DFT results

When Sc-doped rutile TiO₂ with 1 Sc replacing Ti and 1 interstitial H per 16 formula units (lowest in energy of the configurations sampled, zero-stress P1 structure, undistorted rutile axes a ≤ b, monodomain at 0 K with strain held fixed) is calculated with DFT (PBEsol) (remark: the same calculation in r2SCAN+rVV10 missed its lab check; the rutile cell can't hold a distortion that may lower it; functionals disagree on how polar it is; the cell is polar, so this may be a frozen ferroelectric's response; undoped rutile TiO2 comes out much too soft), the mean static permittivity is 210, the static permittivity along a is 148, the static permittivity along b is 183 and the static permittivity along c is 298.
We ran r2SCAN meta-GGA on ZrO₂:Be (3.12 cat%) in the monoclinic P21/c phase with compensating V_O on 1.56% of sites (fully relaxed, single Zr₃₁BeO₆₃ SQS) and found that its mean static permittivity (at fixed strain) is 19.7, its lowest principal static permittivity (at fixed strain) is 16.4, its middle principal static permittivity (at fixed strain) is 20.9 and its highest principal static permittivity (at fixed strain) is 21.9.
When a superlattice of alternating rutile TiO₂ and ZrO₂ layers in the (001) orientation (alternating 2 and 2 cation planes, relaxed to zero stress, space group I4̄, ideal rutile axes with a ≤ b, single-domain response at constant strain and 0 K) is calculated with DFT-LDA (remark: the same calculation in r2SCAN+rVV10 missed its lab check; undoped rutile TiO2 comes out much too soft), the mean static permittivity is 85.2, the static permittivity normal to the layers is 58.9, the static permittivity along a is 98.4, the static permittivity along b is 98.4 and the static permittivity along c is 58.9.
We ran DFT-LDA on HfO₂:Al (12.5 cat%) in the monoclinic P21/c phase with compensating V_O on 3.12% of sites (epitaxially strained to the (111) plane of the polar phase at -2% biaxial strain, in its own lowest-energy orientation, single Hf₂₈Al₄O₆₂ SQS) (remark: not checked against measurements) and found that its mean static permittivity (at fixed strain) is 18.4, its static permittivity normal to the film (at fixed strain, with its long axis at about 55° to the film's normal, its twofold axis at about 55° to the film's normal and the normal within its acute angle) is 18.1, its mean optical permittivity is 4.77, its lowest principal static permittivity (at fixed strain) is 14.2, its middle principal static permittivity (at fixed strain) is 18.7 and its highest principal static permittivity (at fixed strain) is 22.5.
When monoclinic (P21/c) HfO2 with Mg on 6.25% of the cation sites and Ta on 12.5% of the cation sites (stress-free, one quasi-random Hf26Ta4Mg2O64 cell) is calculated with DFT (PBEsol), the mean static permittivity (at fixed strain) is 19.0, the lowest principal static permittivity (at fixed strain) is 15.7, the middle principal static permittivity (at fixed strain) is 19.6 and the highest principal static permittivity (at fixed strain) is 21.8.
We ran DFT-LDA on HfO₂:Lu (6.25 cat%) in the monoclinic P21/c phase with compensating V_O on 1.56% of sites (epitaxially strained to the (001) plane of the polar phase at 0% biaxial strain, in its own lowest-energy orientation, single Hf₃₀Lu₂O₆₃ SQS) (remark: not checked against measurements) and found that its mean static permittivity (at fixed strain) is 17.1, its static permittivity normal to the film (at fixed strain, with its long axis along the film's normal and its twofold axis in the film's plane) is 14.5, its mean optical permittivity is 4.94, its lowest principal static permittivity (at fixed strain) is 14.2, its middle principal static permittivity (at fixed strain) is 18.2 and its highest principal static permittivity (at fixed strain) is 18.9.
When Hf₀.₅Zr₀.₅O₂ with the monoclinic P21/c structure and dual cation substitution by Lu (3.12%) and Ta (3.12%) (fully relaxed, single Hf₁₅Zr₁₅LuTaO₆₄ SQS) is calculated with DFT-LDA, the mean static permittivity (at fixed strain) is 18.6, the lowest principal static permittivity (at fixed strain) is 15.1, the middle principal static permittivity (at fixed strain) is 19.4 and the highest principal static permittivity (at fixed strain) is 21.3.
When orthorhombic Pca2₁ ZrO₂ ((101)-oriented film, -2% biaxial strain) is calculated with DFT-LDA (remark: not checked against measurements), the mean static permittivity (at fixed strain) is 23.4, the static permittivity normal to the film (at fixed strain) is 23.9, the mean optical permittivity is 5.51, the static permittivity along the long axis a (at fixed strain) is 20.7, the static permittivity along b (at fixed strain) is 24.3 and the static permittivity along the polar axis c (at fixed strain) is 25.3.
We ran r2SCAN meta-GGA on Zr-doped t-HfO₂ (P42/nmc) at 25% of cation sites, with dopants filling successive neighbouring cation planes perpendicular to the polar-phase c axis (relaxed lattice, Hf₂₄Zr₈O₆₄ simulation cell) (remark: the same calculation in r2SCAN+rVV10 missed its lab check; functionals disagree widely) and found that its mean static permittivity (at fixed strain) is 95.4, its lowest principal static permittivity (at fixed strain) is 17.2, its middle principal static permittivity (at fixed strain) is 129.7 and its highest principal static permittivity (at fixed strain) is 139.2.
We ran HSE06 hybrid DFT on the tetragonal polymorph of HfO₂ (P42/nmc) with 3.12% of its cation sites taken by La and 3.12% by Ta (fully relaxed, single Hf₃₀LaTaO₆₄ SQS) (remark: the same calculation in r2SCAN+rVV10 missed its lab check; the tetragonal cell is distorted, and is tetragonal only on average; functionals disagree widely) and found that its mean static permittivity (at fixed strain) is 48.5, its lowest principal static permittivity (at fixed strain) is 18.7, its middle principal static permittivity (at fixed strain) is 54.6 and its highest principal static permittivity (at fixed strain) is 72.2.
When Lu-doped tetragonal (P42/nmc) ZrO₂ with Lu on 6.25% of cation sites and compensating vacancies on 1.56% of O sites (epitaxially strained to the (111) plane of the polar phase at -2% biaxial strain, in its own lowest-energy orientation, single Zr₃₀Lu₂O₆₃ SQS) is calculated with DFT (PBEsol) (remark: the same calculation in r2SCAN+rVV10 missed its lab check), the mean static permittivity (at fixed strain) is 38.5, the static permittivity normal to the film (at fixed strain, with its fourfold axis at about 55° to the film's normal) is 45.8, the lowest principal static permittivity (at fixed strain) is 21.7, the middle principal static permittivity (at fixed strain) is 37.9 and the highest principal static permittivity (at fixed strain) is 55.8.
When a perovskite cell of 4 SrTiO₃ units with 3 of its strontium atoms replaced by barium (most favorable arrangement found, cell and ions relaxed, space group Pm, pseudo-cubic axes with a ≤ b ≤ c, monodomain fixed-strain response at 0 K) is calculated with DFT-LDA (remark: the same calculation in r2SCAN+rVV10 missed its lab check; a lower form of the perovskite cell exists; functionals disagree over twofold along one direction; the cell is polar, so this may be a frozen ferroelectric's response; omits the quantum motion that keeps real SrTiO3 non-polar), the mean static permittivity is 157, the static permittivity along a is 227, the static permittivity along b is 122 and the static permittivity along c is 122.
We ran DFT (PBEsol) on tungsten-doped monoclinic Hf₀.₅Zr₀.₅O₂, S.G. P21/c, cation-site fractions 6.25% W and 3.12% compensating vacancies (fully relaxed, single Zr₁₅Hf₁₄W₂O₆₄ SQS) and found that its mean static permittivity (at fixed strain) is 20.6, its lowest principal static permittivity (at fixed strain) is 16.7, its middle principal static permittivity (at fixed strain) is 21.7 and its highest principal static permittivity (at fixed strain) is 23.2.
We ran DFT (PBEsol) on Hf₀.₅Zr₀.₅O₂:Y (12.5 cat%) in the monoclinic P21/c phase with compensating V_O on 3.12% of sites (epitaxially strained to the (001) plane of the polar phase at 0% biaxial strain, in its own lowest-energy orientation, single Hf₁₄Zr₁₄Y₄O₆₂ SQS) (remark: not checked against measurements) and found that its mean static permittivity (at fixed strain) is 18.9, its static permittivity normal to the film (at fixed strain, with its long axis along the film's normal and its twofold axis in the film's plane) is 16.5, its mean optical permittivity is 4.98, its lowest principal static permittivity (at fixed strain) is 16.3, its middle principal static permittivity (at fixed strain) is 19.8 and its highest principal static permittivity (at fixed strain) is 20.7.
We ran HSE06 hybrid DFT on the tetragonal polymorph of HfO₂ (P42/nmc) with 3.12% of its cation sites taken by Al and 3.12% by V (fully relaxed, single Hf₃₀AlVO₆₄ SQS) (remark: the same calculation in r2SCAN+rVV10 missed its lab check; the tetragonal cell is distorted, and is tetragonal only on average) and found that its mean static permittivity (at fixed strain) is 40.3, its lowest principal static permittivity (at fixed strain) is 19.8, its middle principal static permittivity (at fixed strain) is 47.7 and its highest principal static permittivity (at fixed strain) is 53.4.
We ran r2SCAN meta-GGA on cerium-doped ZrO₂ in the polar Pca2_1 phase, Ce on 6.25% of cation sites ((111)-oriented film at -3% biaxial strain, single Zr₃₀Ce₂O₆₄ special quasirandom structure) (remark: not checked against measurements) and found that its mean static permittivity (at fixed strain) is 26.8, its static permittivity normal to the film (at fixed strain) is 28.4, its mean optical permittivity is 5.17, its static permittivity along the long axis a (at fixed strain) is 21.5, its static permittivity along b (at fixed strain) is 26.8 and its static permittivity along the polar axis c (at fixed strain) is 32.1.
When ZrO₂:Fe (6.25 cat%) in the monoclinic P21/c phase with compensating V_O on 1.56% of sites (fully relaxed, single Zr₃₀Fe₂O₆₃ SQS) is calculated with DFT-LDA, the mean static permittivity (at fixed strain) is 20.1, the lowest principal static permittivity (at fixed strain) is 16.9, the middle principal static permittivity (at fixed strain) is 20.8 and the highest principal static permittivity (at fixed strain) is 22.5.
We ran DFT-LDA on m-Hf₀.₅Zr₀.₅O₂ (space group P21/c) with substitutional Al at 6.25% and Ce at 3.12% of cation sites plus charge-compensating vacancies at 1.56% of O sites (fully relaxed, single Zr₁₅Hf₁₄Al₂CeO₆₃ SQS) and found that its mean static permittivity (at fixed strain) is 19.1, its lowest principal static permittivity (at fixed strain) is 16.3, its middle principal static permittivity (at fixed strain) is 20.2 and its highest principal static permittivity (at fixed strain) is 20.9.
We ran HSE06 hybrid DFT on tetragonal (P42/nmc) ZrO2 with S on 6.25% of the anion sites (relaxed lattice, Zr₃₂O₆₀S₄ simulation cell) (remark: the same calculation in r2SCAN+rVV10 missed its lab check; the tetragonal cell is distorted, and is tetragonal only on average) and found that its mean static permittivity (at fixed strain) is 33.4, its lowest principal static permittivity (at fixed strain) is 20.6, its middle principal static permittivity (at fixed strain) is 34.3 and its highest principal static permittivity (at fixed strain) is 45.2.
We ran r2SCAN meta-GGA on polar o-HfO₂ co-doped on the cation sublattice with Y (6.25%) and Nb (6.25%) ((001)-oriented film at 0% biaxial strain, single Hf₂₈Y₂Nb₂O₆₄ special quasirandom structure) (remark: not checked against measurements) and found that its mean static permittivity (at fixed strain) is 23.0, its static permittivity normal to the film (at fixed strain) is 23.5, its mean optical permittivity is 4.79, its static permittivity along the long axis a (at fixed strain) is 20.2, its static permittivity along b (at fixed strain) is 25.3 and its static permittivity along the polar axis c (at fixed strain) is 23.5.
We ran HSE06 hybrid DFT on the tetragonal polymorph of ZrO₂ (P42/nmc) with 12.5% of its cation sites taken by Al and 6.25% by W (fully relaxed, single Zr₂₆Al₄W₂O₆₄ SQS) (remark: the same calculation in r2SCAN+rVV10 missed its lab check; the tetragonal cell is distorted, and is tetragonal only on average) and found that its mean static permittivity (at fixed strain) is 34.1, its lowest principal static permittivity (at fixed strain) is 18.8, its middle principal static permittivity (at fixed strain) is 29.6 and its highest principal static permittivity (at fixed strain) is 53.9.
We ran DFT (PBEsol) on KTaO₃ crystallized in a perovskite lattice ((001) film at 0% biaxial strain, space group Pm-3m, pseudocubic axes a ≤ b, single domain at 0 K and fixed strain) (remark: the same calculation in r2SCAN+rVV10 missed its lab check; the soft mode is very sensitive to the pseudopotentials) and found that its mean static permittivity is 330, its static permittivity normal to the film is 318, its static permittivity along a is 336, its static permittivity along b is 336 and its static permittivity along c is 318.
When ZrO₂:Mg (3.12 cat%) in the monoclinic P21/c phase with compensating V_O on 1.56% of sites (epitaxially strained to the (111) plane of the polar phase at +3% biaxial strain, in its own lowest-energy orientation, single Zr₃₁MgO₆₃ SQS) is calculated with DFT (PBEsol) (remark: not checked against measurements), the mean static permittivity (at fixed strain) is 21.9, the static permittivity normal to the film (at fixed strain, with its long axis at about 55° to the film's normal, its twofold axis at about 55° to the film's normal and the normal within its obtuse angle) is 21.6, the mean optical permittivity is 5.35, the lowest principal static permittivity (at fixed strain) is 18.0, the middle principal static permittivity (at fixed strain) is 22.8 and the highest principal static permittivity (at fixed strain) is 24.8.
We ran DFT-LDA on Ti-doped tetragonal ZrO₂ (P42/nmc) with 6.25% of the cation sites substituted (epitaxially strained to the (001) plane of the polar phase at +1% biaxial strain, in its own lowest-energy orientation, single Zr₃₀Ti₂O₆₄ SQS) (remark: the same calculation in r2SCAN+rVV10 missed its lab check) and found that its mean static permittivity (at fixed strain) is 43.9, its static permittivity normal to the film (at fixed strain, with its fourfold axis in the film's plane) is 56.5, its lowest principal static permittivity (at fixed strain) is 19.5, its middle principal static permittivity (at fixed strain) is 48.3 and its highest principal static permittivity (at fixed strain) is 63.8.